Simulation summary

Compound; Symmetry; System; Functional; Remark; Result
MnP-type PdSn; -; -; r²SCAN+SOC; -; electronic DOS in a window of about ±0.2 eV centered on the Fermi energy 0.221 states/eV per atom
B2 TiRu; Pm3̄m, #221; -; PBEsol; -; "electronic DOS in a window of about ±0.2 eV centered on the Fermi energy 0.255 states/eV per atom; avg. Fermi velocity vF 7.085 10⁵ m/s"
FeMoSi₂ (iron molybdenum silicide); -; (001) film, film thickness ~9 Å, plane indexed on the ordered lattice, Cr replacing the outermost Mo atoms; PBE; -; "electronic DOS in a window of about ±0.2 eV centered on the Fermi energy 0.724 states/eV per atom; spin polarisation of the electronic states near the Fermi level -18.76 %; maximum site-projected spin moment 2.876 μB"
Ag-In compound AgIn; P3m1, #156; (112̄0)-oriented surface, 4.7 Å thin film; rSCAN; doubtful; electronic DOS in a window of about ±0.2 eV centered on the Fermi energy 0.421 states/eV per atom